Calculated properties

| Formula | Symmetry | Case | Theory | Surface energy σ [J/m^2] |
|---|---|---|---|---|
| (001)-oriented AlKPt surface | P4/nmm | - | r²SCAN+rVV10 | 0.16 |
| NaAlSi3 | P3m1 | (0001) surface, another cut | r²SCAN+rVV10 | 0.78 |